Computed values

Ti2GaAl (space group Cmmm), +1.5% (100) biaxial strain by PET-OMat-S (machine-learned potential) => strain energy per atom 4.296 meV per atom, average of the two in-plane principal stresses (tension taken as positive) 2.860 GPa
Ga2BAs3 (space group P3m1), +2.4% (10-10) biaxial strain by PET-MAD-S 1.6 (machine-learned potential) => strain energy per atom 12.69 meV per atom, average of the two in-plane principal stresses (tension taken as positive) 4.082 GPa
TaW6 (space group I4/mmm), +0.75% biaxial strain in the (001) plane by EAM (force field) => strain energy per atom 2.792 meV per atom, average of the two in-plane principal stresses (tension taken as positive) 3.688 GPa
Fe12Pt3Pd (space group I4/mmm), ε_[001] = -1%, uniaxial by MACE-MPA-0 (machine-learned potential) => strain energy per atom 0.133 meV per atom, longitudinal stress in uniaxial tension (+) or compression (−) -0.293 GPa
MgCd7Se3Te5 (space group Cm), uniaxial [010] strain of +1%, laterally clamped by PET-OMAD-S (machine-learned potential) => strain energy per atom 0.605 meV per atom, longitudinal stress in uniaxial tension (+) or compression (−) 0.605 GPa
MnFe2Co4Ni5 (space group Pmm2), -0.8% (001) biaxial strain by MACE-MPA-0 (machine-learned potential) => strain energy per atom 1.008 meV per atom, average of the two in-plane principal stresses (tension taken as positive) -1.841 GPa
Se5S (space group P1), ε_[001] = +2%, uniaxial by DFT-LDA => strain energy per atom 1.806 meV per atom, longitudinal stress in uniaxial tension (+) or compression (−) 1.335 GPa
BaPbZr2O6 (space group P4/mmm), ε_[001] = +0.8%, uniaxial by DFT (PBEsol) => strain energy per atom 0.769 meV per atom, longitudinal stress in uniaxial tension (+) or compression (−) 2.197 GPa
Sc4AlN5 (space group Immm), +1.5% (001) biaxial strain by DFT (PBEsol) => strain energy per atom 7.047 meV per atom, average of the two in-plane principal stresses (tension taken as positive) 7.131 GPa
InGaSe2, ultrathin sheet, uniaxial strain of -0.8% in the sheet plane, transverse to the shortest primitive vector by DFT (PBE) => strain energy per atom 0.452 meV per atom, uniaxial stress (tension positive) -0.440 N/m
GaAlNP (space group Cm), -1% biaxial strain in the (010) plane by DFT (PBE) => strain energy per atom 2.290 meV per atom, average of the two in-plane principal stresses (tension taken as positive) -2.220 GPa
GeSi9 (space group I-4), -2.4% (001) biaxial strain, out-of-plane dimension fixed by Tersoff (force field) => strain energy per atom 16.40 meV per atom, average of the two in-plane principal stresses (tension taken as positive) -5.681 GPa